| formula | system | method | remark | log10 D (cm²/s) at 100 °C, q = +2 | log10 D (cm²/s) at 200 °C, q = +2 | log10 D (cm²/s) at 300 °C, q = +2 | log10 D (cm²/s) at 400 °C, q = +2 |
|---|---|---|---|---|---|---|---|
| oxygen vacancy point defect in non-crystalline InGaZnO4 | 168-atom supercell, sample 2 | DD-PBE0 + transition-state theory with r2SCAN prefactors | a learned potential made the glass; not checked against measurements | -17.7 | -14.4 | -12.2 | -10.7 |